DFT results

* a-HfO$_2$ (6.7 OH/nm²), reaction Hf(NMe2)4 → HfC8H24N4(H)* (in which the surface's O-H bond parts, with what it took from the surface in brackets; Hf(NMe2)4 = tetrakis(dimethylamido)hafnium) at a full inhibitor layer of HCOOH (bound by HCOOH + OH* → CHO2* + H2O; 6.7 per nm²), less one molecule per cell,, 10 Pa gas pressure, 1.19 nm² cell: transition-state theory on optB88-vdW//r²SCAN+rVV10 (remark: not checked against measurements; an unconfirmed saddle; one patch of a glass that a learned potential made; the product can fall back, so it assumes a further step that takes 1 s; with estimated vibrations) log10 of the net rate per site in s⁻¹, ignoring competing reactions (150 °C) -7.8, log10 of the net rate per site in s⁻¹, ignoring competing reactions (250 °C) -10.3, log10 of the net rate per site in s⁻¹, ignoring competing reactions (350 °C) -12.0
* Ru(0001)-(2×2)-O (0.25 ML, hcp sites), reaction MoCl5 → MoCl4* + Cl* at a full inhibitor layer of aniline (bound by aniline → C6H6N* + ½ H2; 4.0 per nm²), less one molecule per cell,, 10 Pa gas pressure, 1.76 nm² cell: transition-state theory on optB88-vdW//r²SCAN+rVV10 (remark: not checked against measurements; the product can fall back, so it assumes a further step that takes 1 s; with estimated vibrations) log10 of the net rate per site in s⁻¹, ignoring competing reactions (250 °C) -6.2, log10 of the net rate per site in s⁻¹, ignoring competing reactions (400 °C) -4.6, log10 of the net rate per site in s⁻¹, ignoring competing reactions (550 °C) -3.7